First-principles data

TiAl3-type TaPd₃, +3.6% strain along the [100] axis, no transverse cell relaxation
functional: DFT (r2SCAN)
⟨dNN⟩: 2.787 Å
shortest Ta–neighbor distance in the first coordination shell: 2.782 Å
longest Ta–neighbour distance in the first coordination sphere: 2.852 Å

Pb₂ZnO₂Br₂ (#12), at the lattice parameters of Pb₂ZnO₂I₂
functional: r2SCAN+rVV10
⟨dNN⟩: 2.310 Å
avg. NN distance at the Br site (2 neighbors): 2.883 Å

Al2PSb (R3m), on the lattice of Ga2PSb
functional: DFT (r2SCAN)
⟨dNN⟩: 2.443 Å
avg. NN distance at the Al site (4 neighbors): 2.517 Å

NbCoSi (#216), +4.5% strain along the [111] axis, no transverse cell relaxation
functional: DFT (r2SCAN)
⟨dNN⟩: 2.436 Å
shortest Si–neighbor distance in the first coordination shell: 2.433 Å
longest Si–neighbour distance in the first coordination sphere: 2.537 Å

Cu₂TeBr₆ (#148), +2.4% uniaxial strain parallel to [11̄00]
functional: HSE06+D3
⟨dNN⟩: 2.416 Å
shortest Te–neighbor distance in the first coordination shell: 2.719 Å
longest Te–neighbour distance in the first coordination sphere: 2.733 Å

Sc₂SiAl (#51), at the lattice parameters of Sc₂GaAl
functional: DFT (r2SCAN)
⟨dNN⟩: 2.803 Å
avg. NN distance at the Si site (8 neighbors): 2.839 Å

ordered Ga₀.₇₅Al₀.₂₅P₀.₅As₀.₅ (#160), biaxially strained by +3% in the (112̄0) plane, cell otherwise fixed
functional: DFT (r2SCAN)
⟨dNN⟩: 2.438 Å
shortest Al–neighbor distance in the first coordination shell: 2.427 Å
longest Al–neighbour distance in the first coordination sphere: 2.482 Å

Ti₇MnGe₄ (#12), biaxially strained by +1.6% in the (001) plane, cell otherwise fixed
functional: DFT (PBEsol)
⟨dNN⟩: 2.570 Å
shortest Mn–neighbor distance in the first coordination shell: 2.545 Å
longest Mn–neighbour distance in the first coordination sphere: 2.580 Å

CaMgVI₆ (#149), biaxially strained by +2% in the (0001) plane, cell otherwise fixed
functional: HSE06+D3
⟨dNN⟩: 2.931 Å
shortest Mg–neighbor distance in the first coordination shell: 2.953 Å
longest Mg–neighbour distance in the first coordination sphere: 2.953 Å

Nd₂Ir₃Pt (#166)
functional: DFT (PBEsol)
⟨dNN⟩: 2.823 Å
lattice constant a: 5.353 Å
c: 13.06 Å
average nearest-neighbor distance around Pt (CN = 6): 2.670 Å
average nearest-neighbor distance around Ir (CN = 6): 2.674 Å

Cd₄SnSSe₄ (#160), at the lattice parameters of Pb₄SnSSe₄
functional: DFT (PBEsol)
⟨dNN⟩: 2.687 Å
avg. NN distance at the Cd site (6 neighbors): 3.052 Å

niobium diphosphide (NbP₂) (#12), biaxially strained by +1% in the (001) plane, cell otherwise fixed
functional: DFT (r2SCAN)
⟨dNN⟩: 2.477 Å
shortest P–neighbor distance in the first coordination shell: 2.212 Å
longest P–neighbour distance in the first coordination sphere: 2.934 Å